* fluorine diffusion from below toward the Al(111) surface, fluorine at 2.0 atoms per nm², moving from its lowest energy minimum at depths of 2.15 to 4.3 Å to its lowest at depths up to 2.15 Å: BEEF-vdW on rescaled rev-vdW-DF2 geometries (remark: not checked against measurements) overall energy barrier without zero-point correction 0.62 eV
* ordinary near-interface As–As bond in Al₂O₃/GaAs(001) (As-terminated substrate), 1.0 Å into the GaAs from interface 1, the upper As-terminated (001) face of GaAs against Al2O3, total charge 0, reaction: As-As + H2 → As-H + H-As: HISS (remark: one path at one site in one model; not checked against measurements) EIS relative to neutral site + H₂(g) 0.08 eV, transition-state energy relative to the isolated neutral site and gas-phase H₂ 1.67 eV, energy of the final state with respect to the neutral site plus free H₂ 0.53 eV
* the gas-phase reaction Zr(OSiMe3)4 → Zr(OSiMe3)3 + OSiMe3: a collision-limit estimate on ωB97M-V//PBE0-D3(BJ) (remark: not checked against measurements) log10 of an upper bound on the high-pressure rate constant in s⁻¹ at 200 °C -41.2, log10 of an upper bound on the high-pressure rate constant in s⁻¹ at 300 °C -30.3, log10 of an upper bound on the high-pressure rate constant in s⁻¹ at 400 °C -22.6
* gas-phase reaction HfCl3(NHEt) → HfHCl3 + HN=CHMe: transition-state theory on ωB97M-V//PBE0-D3(BJ) (remark: not checked against measurements; the saddle lies below the separated products) log10 k_uni (s⁻¹) in the high-pressure limit at 200 °C -5.7, log10 k_uni (s⁻¹) in the high-pressure limit at 300 °C -2.4, log10 k_uni (s⁻¹) in the high-pressure limit at 400 °C -0.1
* hexafluorobutadiene adsorbed on Si(100)-(2×1), with one NH2 and one H on each dimer, and every NH2 on the same side of the row, coverage 0.85 per nm², intact: ωB97M-V//r2SCAN+rVV10 (remark: not checked against measurements; at best metastable, as a reacted form is lower in r2SCAN+rVV10) adsorption energy (negative if bound) -0.45 eV
* HI adsorbed on the Ir(111)(2×2)-O surface with O in fcc hollows at 1/4 ML, coverage 0.98 per nm², reacted: split into I (on Ir) and H (on O), 1 I-H bond opened: RPBE (remark: not checked against measurements; other products may be lower) reaction energy for chemisorption from the gas, with reaction at the surface (negative = exothermic) -1.32 eV
* neutral C atom interacting with a neutral Bi atom in vacuum, lowest-energy electronic solution found, head-on encounter, energy as ECM: scalar-relativistic PBE0 (remark: not checked against measurements; lacks spin-orbit coupling, which matters here) minimum interatomic separation R_min in a collision at 1 eV 1.559 Å, minimum interatomic separation R_min in a collision at 3 eV 1.497 Å, minimum interatomic separation R_min in a collision at 10 eV 1.361 Å, minimum interatomic separation R_min in a collision at 30 eV 1.170 Å, minimum interatomic separation R_min in a collision at 100 eV 0.913 Å
* gas-phase reaction ZnMe(NMe2) → Zn(NMe2) + Me: a collision-limit estimate on CCSD(T)//PBE0-D3(BJ) (remark: not checked against measurements) log10 of an upper bound on the high-pressure rate constant in s⁻¹ at 200 °C -18.0, log10 of an upper bound on the high-pressure rate constant in s⁻¹ at 300 °C -11.7, log10 of an upper bound on the high-pressure rate constant in s⁻¹ at 400 °C -7.2
* a-In–Ga–Zn–O with cation ratio In:Ga:Zn = 4:2:3, In atom (bonded to 5 O and 1 H; to 5 O without the defect; 1.92 Å from the defect) at an O vacancy holding one H (charge +1; as H on metal; the missing O was bonded to 3 In and 1 Zn; nearest metals In at 1.9 Å, Zn at 2.0 Å, In at 2.5 Å, In at 3.1 Å and Zn at 3.5 Å): r2SCAN meta-GGA (remark: not checked against measurements; a learned potential made the glass; without the cell's charged background, about 0.2 eV higher per unit of positive charge; with the core hole its sign may differ) In 1s binding energy shift in the initial-state approximation, relative to the In mean in the pristine film 0.53 eV, initial-state contribution to the In 1s binding energy shift, referenced to the same atom with no defect present 0.19 eV
* HfO₂ on SiO₂ (both amorphous), Hf atom (bonded to 5 O at 1.90 to 2.14 Å; 2.4 Å from the defect's centre; 0.6 Å into the amorphous HfO2 from the interface) at an O vacancy (charge +2; 2.7 Å into the amorphous HfO2 from the interface) in a stack: HSE06 ΔSCF (remark: atoms' shifts narrowly missed their lab check; one small model of the interface; includes a wider rearrangement of the stack; the frozen core made Hf's shifts 21% too large in test molecules) Hf 4f chemical shift relative to the same atom in the absence of the defect 0.71 eV
* the gas-phase reaction Sn(iPr)(NMe2)3 → SnH(iPr)(NMe2)2 + MeN=CH2: CCSD(T)//PBE0-D3(BJ) (remark: not checked against measurements) one-step enthalpy of the transition state relative to the reactants at 298 K 237.8 kJ mol⁻¹
* neutral Mn atom interacting with a neutral W atom in vacuum, lowest-energy electronic solution found, head-on encounter, energy as ECM: scalar-relativistic PBE0 (remark: not checked against measurements) minimum interatomic separation R_min in a collision at 300 eV 0.838 Å, minimum interatomic separation R_min in a collision at 1000 eV 0.634 Å, minimum interatomic separation R_min in a collision at 3000 eV 0.4585 Å
* OH-terminated amorphous Ta₂O₅ (4.7 OH nm⁻²), reaction O-H* + Ru(tmm)(CO)3 → O-Ru(CO)3(tmm·H)* (Ru(tmm)(CO)3 = tricarbonyl(trimethylenemethane)ruthenium) at a full inhibitor layer of butanethiol (bound by BuSH + OH* → C4H9S* + H2O; 3.1 per nm²), less one molecule per cell,, at a gas pressure of 10 Pa, in a 1.27 nm² simulation cell: transition-state theory on HSE06-D3(BJ)//r2SCAN+rVV10 (remark: not checked against measurements; an unconfirmed saddle; one patch of a glass that a learned potential made; the product can fall back, so it assumes a further step that takes 1 s; the slab has a lower form; with estimated vibrations) log₁₀ of the net reaction rate per surface site (s⁻¹) at 150 °C, side reactions ignored -3.6, log₁₀ of the net reaction rate per surface site (s⁻¹) at 250 °C, side reactions ignored -5.7, log₁₀ of the net reaction rate per surface site (s⁻¹) at 350 °C, side reactions ignored -7.0
* 0.5 ML O(3-fold hollow)/Mo(110)-(2×1), O atom (in C5O5W; bonded to C, and to Mo of the surface) of reacted W(CO)6 (split into C5O5W (on Mo and O) and CO (on Mo)), 0.89 nm⁻² coverage: RPBE ΔSCF on r2SCAN+rVV10 geometries (remark: its lab check passed, but had no case like this; other products may be lower) O 1s core-electron binding energy (CEBE) from EF on a scale anchored to one measured line 532.24 eV
* ZrO₂:Sn (Pca2₁, Sn on 25% of cation sites), stress-free, Zr₂₄Sn₈O₆₄ SQS supercell, one configuration: HSE06 on r2SCAN+rVV10 geometries (remark: not checked against measurements) calculated energy band gap (counting any defect levels) 5.0 eV
* trigonal Cu₂Al₃ (space group P-3m1, trigonal): r2SCAN + Boltzmann transport (remark: this method missed its lab check) phonon-limited electron mean free path at 295 K along the a axis, calculated as ρλ divided by the phonon-limited resistivity 21.7 nm, EMFP at 295 K, ∥ c (ρλ product / phonon-limited resistivity) 20.3 nm, current-weighted electron MFP along a at 295 K 23.1 nm, current-weighted electron mean free path along the c axis at 295 K 22.1 nm